- YAlGe [#139], Cd at the Al position (Cd$_{\mathrm{Al}}$), 1 in 10: DFT (PBEsol) D(E) averaged from about 0.4 eV below to about 0.4 eV above E$_F$ 0.399 states/eV per atom
- (11$\bar{2}$0) MgSc$_2$O surface [#160], 8.0 Å film: HSE06 hybrid DFT (remark: doubtful: it includes the strain energy of another functional's geometry) surface energy γ 1.08 J m⁻²
- Sc$_3$Ga$_3$Al$_2$N$_8$ [#12]: r2SCAN meta-GGA unit cell dimension a 9.595 Å, lattice parameter b 4.385 Å, unit-cell parameter c 8.437 Å
- Cs$_2$Te$_3$ [#71]: DFT (PBEsol) mean atomic volume 41.8 Å³/atom
- Ta2PtAl3 [R-3m], neutral Pt vacancy, 24-atom cell: HSE06 hybrid DFT D(E) averaged from about 0.4 eV below to about 0.4 eV above E$_F$ 0.374 states/eV per atom
- B2 PdAl [#221], Ga at the Al position (Ga$_{\mathrm{Al}}$), 1 in 16: MACE-MPA-0 (machine-learned potential) ΔE$_{sub}$ 0.60 eV
- PtInGa [#216]: WC (remark: doubtful) D(E) averaged from about 0.4 eV below to about 0.4 eV above E$_F$ 0.373 states/eV per atom
- La$_3$GaO [#123], neutral Ga interstitial (Ga$_{\mathrm{i}}$), 25-atom cell: HSE06 hybrid DFT D(E) averaged from about 0.4 eV below to about 0.4 eV above E$_F$ 0.602 states/eV per atom
- TiNb2Sn [F-43m]: DFT (PBEsol) mean atomic volume 17.7 Å³/atom
- Pt6Ge3Si [Amm2], (010) surface, 3.5 Å film: BEEF-vdW ionization energy 5.12 eV
- MgMnCu2S4 [I-42m], (100) surface, 10.6 Å film: r²SCAN+rVV10 net magnetic moment μ 0.50 μB/atom
- Y$_7$Pt$_2$Se$_2$ [#44], neutral Pt monovacancy (V$_{\mathrm{Pt}}$), 33-atom cell: HSE06 hybrid DFT D(E) averaged from about 0.4 eV below to about 0.4 eV above E$_F$ 0.628 states/eV per atom